pseudomorphic Ni on Au(110) was studied in r2SCAN+rVV10 (remark: this method missed its lab check on wetting; two layers have merged into one denser, buckled layer), where its ΔEf (ML 3) per atom vs. unstrained bulk metal equals -0.03 eV.